{"compound": "As1 P1 Ru1 Si1", "space_group": "#26", "method": "GGA-PBEsol", "net magnetic moment [μB per atom]": 0.0}
{"compound": "Ag3 Ir8 O36 Sr9", "space_group": "#146", "method": "r²SCAN", "net magnetic moment [μB per atom]": 0.1}
{"compound": "In4 Mg3", "space_group": "#139", "method": "r2SCAN+rVV10", "net magnetic moment [μB per atom]": 0.0}
{"compound": "Nb5 Se8", "space_group": "#12", "method": "r2SCAN+rVV10", "net magnetic moment [μB per atom]": 0.0}
{"compound": "CsPaN2", "space_group": "R-3m", "method": "r2SCAN+rVV10", "net magnetic moment [μB per atom]": 0.0}
{"compound": "O1 Sc2", "space_group": "#164", "method": "r2SCAN+rVV10", "net magnetic moment [μB per atom]": 0.0}
{"compound": "Bi6 Cs2 Pb5 Ti9", "space_group": "#160", "method": "r2SCAN+rVV10", "remark": "the magnetic order is undecided", "net magnetic moment [μB per atom]": 0.0}
{"compound": "NaRuO3", "space_group": "Pn-3", "method": "r²SCAN", "net magnetic moment [μB per atom]": 0.0}
{"compound": "Mg1 N2 O2 P1 Y1", "space_group": "#62", "method": "r²SCAN", "net magnetic moment [μB per atom]": 0.0}
{"compound": "Y7H2O7F5", "space_group": "P-1", "method": "r²SCAN", "net magnetic moment [μB per atom]": 0.0}
{"compound": "Fe1 I12 Pt5", "space_group": "#119", "method": "r2SCAN+rVV10", "net magnetic moment [μB per atom]": 0.0}
{"compound": "Ca2 Pt1 Si3", "space_group": "#191", "method": "r²SCAN", "net magnetic moment [μB per atom]": 0.0}
{"compound": "Ba1 Hf1 N6 Sr4 Zn2", "space_group": "#129", "method": "GGA-PBEsol", "net magnetic moment [μB per atom]": 0.0}
{"compound": "Pt2Sc23Ga7O48", "space_group": "P1", "method": "HSE", "net magnetic moment [μB per atom]": 0.0}
{"compound": "anatase (titanium dioxide)", "method": "r2SCAN+U", "net magnetic moment [μB per atom]": 0.0}
{"compound": "ZrTaGa4", "space_group": "I-4m2", "method": "r²SCAN", "net magnetic moment [μB per atom]": 0.0}
{"compound": "S2 Se1 Zn3", "space_group": "#44", "method": "r²SCAN", "net magnetic moment [μB per atom]": 0.0}
{"compound": "K2NiF4-type Sr2CrO4", "method": "r2SCAN+U", "net magnetic moment [μB per atom]": 0.0}
{"compound": "Be1 O4 Rh2", "space_group": "#62", "method": "r2SCANh", "net magnetic moment [μB per atom]": 0.0}
{"compound": "H2 O5 Zr2", "space_group": "#14", "method": "r²SCAN", "net magnetic moment [μB per atom]": 0.0}
{"compound": "Rb2MgAlGe2", "space_group": "P-4m2", "method": "GGA-PBEsol", "net magnetic moment [μB per atom]": 0.0}
{"compound": "As4 Ga2 Si1 Zn1", "space_group": "#121", "method": "r2SCAN+rVV10", "net magnetic moment [μB per atom]": 0.0}
{"compound": "K3LuH6", "space_group": "P21/c", "method": "HSE", "net magnetic moment [μB per atom]": 0.0}
{"compound": "Al1 Cs1 Te2", "space_group": "#140", "method": "r2SCAN+rVV10", "net magnetic moment [μB per atom]": 0.0}
{"compound": "Al2 Ga8 Mg3 P16 Sn3", "space_group": "#112", "method": "r²SCAN", "net magnetic moment [μB per atom]": 0.0}
{"compound": "Fe1 Sb2 Tb6", "space_group": "#189", "method": "r²SCAN", "remark": "4f moments left out", "net magnetic moment [μB per atom]": 0.1}
{"compound": "Ge1 Os4 Si7", "space_group": "#9", "method": "r²SCAN", "net magnetic moment [μB per atom]": 0.0}
{"compound": "As2 K1 Si2", "space_group": "#71", "method": "r2SCAN+rVV10", "net magnetic moment [μB per atom]": 0.0}
{"compound": "SrMgSi", "space_group": "Pnma", "method": "r²SCAN", "net magnetic moment [μB per atom]": 0.0}
{"compound": "Al2 Mg1 N2", "space_group": "#166", "method": "r²SCAN", "net magnetic moment [μB per atom]": 0.0}
{"compound": "Ge4 Zr5", "space_group": "#92", "method": "r²SCAN", "net magnetic moment [μB per atom]": 0.0}
{"compound": "Lu1 S1 Sc1 Se1", "space_group": "#160", "method": "r²SCAN", "net magnetic moment [μB per atom]": 0.0}